DFT results

Zn₂GaSiAs₄ (#121) was studied in r2SCAN, where its elastic constant (C11) equals 98.1 GPa, its elastic constant (C12) equals 56.6 GPa, its elastic constant (C13) equals 58.4 GPa, its elastic constant (C33) equals 105 GPa, its elastic constant (C44) equals 46.7 GPa and its elastic constant (C66) equals 16.0 GPa.

Zr₅RuCu₄ (#123) was studied in r2SCAN, where its plasma frequency equals 3.53 eV, its rms Fermi velocity equals 3.83 ×10⁵ m/s, its resistivity times mean free path equals 16.2 ×10⁻¹⁶ Ω m², its lowest plasma frequency equals 2.13 eV, its highest plasma frequency equals 4.06 eV and its resistivity times mean free path along best axis equals 12.4 ×10⁻¹⁶ Ω m².

MgCoTeO6 (P312) was studied in r2SCAN+U shifted to the HSE06 gap, where its refractive index at 589 nm (across c) equals 2.49 and its refractive index at 589 nm (along c) equals 2.18.

Within r2SCAN, Ru₂PdGa₄ (#139) is found to have a reflectance (450 nm) of 38 %, a reflectance (550 nm) of 41 %, a reflectance (633 nm) of 48 % and a reflectance (650 nm) of 50 %.